First-principles data

Formula  Symmetry  System  Functional  Remark  Isotropic component of the ⁹¹Zr hyperfine tensor [MHz]
α-aluminum oxide  R$\bar{3}$c, #167  (F$_{\mathrm{O}}$ + Zr$_{\mathrm{Al}}$) complex, charge -1, spin 1/2, about C1 symmetry, nucleus: Zr with 5 O at 2.06 to 2.37 Å and 1 F at 2.11 Å, part of the defect and with the most spin  DD-PBE0 on HSE06 geometries  hardly checked against measurements for such a metal; much of the isotropic part may be the PAW potential's error; the isotropic part is numerically unsure by about 3 MHz; the orbital term is left out, and may be large; the isotropic part lacks core polarization  67.3
HfZrO4  Pc  La on Zr's site next to Si on Hf's site, polar orthorhombic phase, Hf and Zr in alternate (001) planes, charge 0, spin 1/2, about C1 symmetry, nucleus: Zr with 7 O at 2.03 to 2.41 Å, 2.05 Å from the atom with the most spin  r²SCAN on HSE06 geometries  a lower, rearranged state exists; the isotropic part is numerically unsure by about 3 MHz; the isotropic part lacks core polarization; in a test radical the isotropic part was over 25% off the all-electron value  8.08
m-zirconium dioxide  -  (N$_{\mathrm{O}}$ + Ta$_{\mathrm{Zr}}$) complex, charge -1, spin 1/2, on the O site with 4 Zr at a mean 2.21 Å, about C1 symmetry, nucleus: Zr with 6 O at 2.07 to 2.32 Å and 1 N at 2.19 Å, 3.26 Å from the atom with the most spin  HSE  hardly checked against measurements for such a metal; the isotropic part is numerically unsure by about 3 MHz; the isotropic part lacks core polarization  14.0
ferroelectric orthorhombic hafnia  -  (N$_{\mathrm{O}}$ + Zr$_{\mathrm{Hf}}$) complex, charge 0, spin 1/2, on the O site with 3 Hf at a mean 2.10 Å, about C1 symmetry, nucleus: Zr with 6 O at 2.04 to 2.24 Å and 1 N at 2.19 Å, part of the defect, 2.19 Å from the atom with the most spin  r²SCAN on HSE06 geometries  the isotropic part is numerically unsure by about 3 MHz; the electron may be partly the host's own; the isotropic part lacks core polarization; in a test radical the isotropic part was over 25% off the all-electron value  10.2